First-principles data

Pt₂CuAu (C2/m) | DFT (r2SCAN) | modulus of rigidity: 57.2 GPa | Young's modulus E: 158 GPa | Poisson's ratio ν: 0.38 | crystal density: 18 g/cc | bulk modulus −V(∂P/∂V): 213 GPa | universal anisotropy factor A_U: 1.8
YNi₃AuB (P6/mmm) | DFT (r2SCAN) | modulus of rigidity: 61.5 GPa | Young's modulus E: 164 GPa | Poisson's ratio ν: 0.33 | crystal density: 9.71 g/cc | bulk modulus −V(∂P/∂V): 163 GPa | universal anisotropy factor A_U: 0.66
GeSb₄Te₆S (P3̄m1) | r2SCAN+rVV10 | modulus of rigidity: 22.2 GPa | Young's modulus E: 54.8 GPa | Poisson's ratio ν: 0.23 | crystal density: 6.16 g/cc | bulk modulus −V(∂P/∂V): 31.5 GPa | universal anisotropy factor A_U: 1.4
Hf₅Ga₃ (P6₃/mcm) | DFT (r2SCAN) | modulus of rigidity: 80.9 GPa | Young's modulus E: 201 GPa | Poisson's ratio ν: 0.24 | crystal density: 11.7 g/cc | bulk modulus −V(∂P/∂V): 128 GPa | universal anisotropy factor A_U: 0.06